La3Co7Ga2 (C2/m)
functional: DFT (r2SCAN)
mean density of states in a window of roughly ±0.4 eV centred on E_F: 0.866 states/eV per atom
spin polarisation near the Fermi level: -50.00 %
largest single-site spin moment (m_max): 1.607 μ_B

Pt₂Ni₃ (I4/mmm, tetragonal)
functional: hybrid DFT (HSE06)
remark: doubtful: the cells may be in different spin or electronic states, so their differences needn't come from the stated change
mean density of states in a window of roughly ±0.4 eV centred on E_F: 0.367 states/eV per atom
spin polarisation near the Fermi level: -32.83 %
largest single-site spin moment (m_max): 1.219 μ_B

A15 Nb3Al (Pm-3n), Bi substituting for Nb, 1 in 24
functional: r2SCAN+SOC
mean density of states in a window of roughly ±0.4 eV centred on E_F: 0.944 states/eV per atom

IrCoNiAl₃ (P3m1, trigonal), Ag on the Ni site, sublattice concentration 1/6
functional: DFT (r2SCAN)
mean density of states in a window of roughly ±0.4 eV centred on E_F: 0.258 states/eV per atom
spin polarisation near the Fermi level: 23.74 %
total spin magnetic moment of the cell: 9.111 μ_B
largest single-site spin moment (m_max): 1.262 μ_B